Tl2AgVCl6 [C2/m] by r2SCAN+U+rVV10 -> b-axis electron effective mass 3.7 m0, electron mass 12° off the [101] direction 38 m0
Y6AuBr10 (yttrium gold bromide) [P-1] by r2SCAN+rVV10 -> ΔHf -1.79 eV per atom
Cr-Pd-Pt compound Cr2Pd6Pt [Fmmm] by r2SCAN -> plasma frequency 3.98 eV, rms band velocity at the Fermi level 2.90 ×10⁵ m/s, figure of merit ρ0λ 10.2 ×10⁻¹⁶ Ω m², minimum unscreened plasma frequency 3.97 eV, largest principal plasma frequency 4.01 eV, resistivity–mean free path product along the best axis 10.1 ×10⁻¹⁶ Ω m²
MgZn2Ga [Cmcm] by r2SCAN -> modulus of rigidity (G) 39.8 GPa, Young's modulus 101 GPa, Poisson coefficient 0.27, theoretical density 5.57 g/cc, bulk modulus 71.5 GPa, elastic anisotropy (universal index) 0.54
Yb-Mg-Au compound YbMgAu [Pnma] by r2SCAN -> product of resistivity and electron mean free path along the least favourable axis 23.2 ×10⁻¹⁶ Ω m²
La-Co-Ag compound La12Co6Ag [Im-3] by r2SCAN -> La 5d orbital occupancy per atom 2.3, lanthanum 5d band centre (filled states only, Fermi level at zero) -1.48 eV, La 4f orbital occupancy per atom 0.2, lanthanum 4f band centre (filled states only, Fermi level at zero) -1.20 eV, Co 3d orbital occupancy per atom 7.9, cobalt 3d band centre (filled states only, Fermi level at zero) -1.72 eV
GaAgPoSe [I212121] by r2SCAN+rVV10 -> V/N 28.3 Å^3/atom
LaRh2SnAs (lanthanum rhodium tin arsenide) [P4/nmm] by HSE06 -> bandgap calculated with spin–orbit coupling (SOC) 0.00 eV
LaIr2In7 [I4/mmm] by r2SCAN -> V/N 23.5 Å^3/atom
SrIrSi (strontium iridium silicide) [P213] by r2SCAN -> CIELAB lightness 76, CIELAB a* (+ red, − green) 2, b* 1, CIELAB chroma C* 2
Hf2VGa2 [P4/mbm] by r2SCAN -> product of resistivity and electron mean free path along the least favourable axis 69.5 ×10⁻¹⁶ Ω m²
BaMnBiF [P4/nmm] by r2SCAN+rVV10 -> compression modulus 45 GPa
Sr-Au-Zn compound Sr4Au3Zn [Pmm2] by r2SCAN -> product of resistivity and electron mean free path along the least favourable axis 33.3 ×10⁻¹⁶ Ω m²
CaMn16O32 (calcium manganese oxide) [Pm] by r2SCAN+U -> hull distance 13 meV/atom, theoretical density 4.38 g/cc
CaBa2O2I2 [I4/mmm] by r2SCAN+rVV10 -> valence-band separation Ev1 − Ev2 0.00 eV
Ba-Mg-Ga compound BaMg6Ga2 [P4/mmm] by r2SCAN -> plasma frequency 5.07 eV, rms band velocity at the Fermi level 7.99 ×10⁵ m/s, figure of merit ρ0λ 16.3 ×10⁻¹⁶ Ω m², minimum unscreened plasma frequency 4.84 eV, largest principal plasma frequency 5.50 eV, resistivity–mean free path product along the best axis 15.0 ×10⁻¹⁶ Ω m²
NaMn2MoF8 [Cmmm] by r2SCAN+U -> V/N 13.6 Å^3/atom
Fe-Co-Ga compound FeCoGa2 [P4/mmm] by r2SCAN -> N_3d(EF) of Fe in states/(eV·Fe atom) 0.41, N_3d(EF) of Co in states/(eV·Co atom) 0.34, N_4s(EF) of Ga in states/(eV·Ga atom) 0.003, N_4p(EF) of Ga in states/(eV·Ga atom) 0.067
Ti3PN2 [P63/mmc] by r2SCAN -> density of states at the Fermi level 0.64 per eV per atom
Bi2Sr6PSe [P21/c] by r2SCAN+rVV10 -> magnetization M 0.10 μB per atom
SnBi [P4/nmm] by r2SCAN+rVV10 -> zz component of the Bi electric-field-gradient tensor in its principal axis system -13.0 ×10²¹ V/m², EFG asymmetry parameter η at the Bi site 0.00, unsigned quadrupole coupling constant (QCC) of Bi 133 MHz, highest Bi NQR frequency 22.1 MHz
Ba3O2F [Immm] by r2SCAN -> imaginary part of the dielectric constant due to interband transitions at 0.5 eV 2.2, imaginary part of the dielectric constant due to interband transitions at 0.75 eV 0.86, imaginary part of the dielectric constant due to interband transitions at 1 eV 0.53, imaginary part of the dielectric constant due to interband transitions at 1.25 eV 0.41, imaginary part of the dielectric constant due to interband transitions at 1.5 eV 0.30, imaginary part of the dielectric constant due to interband transitions at 2 eV 0.10
V-Co-Ni compound VCoNi2 [Amm2] by r2SCAN+SOC -> Co orbital magnetic moment (spin quantization axis along b) 0.046 μ_B, cobalt orbital moment m_orb for S ∥ a 0.046 μ_B
Na2MnV2Se6 (sodium manganese vanadium selenide) [C2/m] by r2SCAN -> magnetization 0.33 T, electron spin polarisation at εF 100 %
La2CoS (lanthanum cobalt sulfide) [Cmcm] by r2SCAN+rVV10 -> ⟨V_Bader⟩(La) 25.2 Å^3, ⟨V_Bader⟩(Co) 24.0 Å^3, ⟨V_Bader⟩(S) 27.9 Å^3
Y2Cu3In [Fmmm] by r2SCAN -> Y 4d orbital occupancy per atom 2.1, yttrium 4d band centre (filled states only, Fermi level at zero) -2.15 eV, Cu 3d orbital occupancy per atom 9.7, copper 3d band centre (filled states only, Fermi level at zero) -3.02 eV, In 5s orbital occupancy per atom 1.3, indium 5s band centre (filled states only, Fermi level at zero) -6.00 eV
Am3SbO3 [C2/m] by r2SCAN -> V/N 20.2 Å^3/atom
Ba-Ag-Ga compound Ba5AgGa2 [I4/mcm] by r2SCAN -> electron population outside the atomic regions per formula unit 0.10
Al2InPt2PdZr3 [Amm2] by r2SCAN -> ΔHf -0.98 eV per atom
FrCuS2O8 [P-1] by r2SCAN -> hull distance 31 meV/atom, theoretical density 4.26 g/cc, formation energy per atom including spin-orbit coupling -1.394 eV per atom
TmCo2Si2 (thulium cobalt silicide) [I4/mmm] by r2SCAN -> unscreened Drude ħω_p 4.13 eV, smallest eigenvalue of the unscreened plasma frequency tensor 3.52 eV, lowest bulk plasmon energy 17.82 eV, plasmonic quality factor −ε1/ε2 at 633 nm 0.23, solar-weighted absorptance of an optically thick sample 44 %, VLT (10 nm film) 38 %
Ca3Ni4Ge4 (calcium nickel germanide) [I-43m] by r2SCAN -> unscreened Drude ħω_p 2.95 eV, lowest bulk plasmon energy 14.33 eV, plasmonic quality factor −ε1/ε2 at 633 nm 0.11, solar-weighted absorptance of an optically thick sample 48 %, VLT (10 nm film) 32 %, mean interband ε″ (800–2500 nm) 23